Calculated properties

- hexagonal yttrium disilicide, uniaxial [0001] strain of +1.6%, laterally clamped: PET-MAD-S 1.6 (machine-learned potential) (remark: without LO-TO splitting) maximum zone-center phonon frequency (no LO-TO splitting) 398 cm⁻¹
- Cd2Zn2S3Se (P3m1, trigonal): GGA-PBEsol CBM effective mass 0.12 m0
- La2CuAgGe2 (P-6m2, hexagonal): HISS calculated energy gap 0.00 eV
- CsMg4P3 (P4/mmm, tetragonal): HSE calculated Eg (direct) 2.188 eV